Computed values

crystal  case  method  average distance from the impurity site to the 7 nearest atoms [Å]  relative variation of the volume per atom [%]
y-O$_7$Si$_2$Y$_2$  substitutional barium on the yttrium site ($\mathrm{Ba_{Y}}$), substituted fraction x = 1/8  r2SCAN meta-GGA  2.749  2.835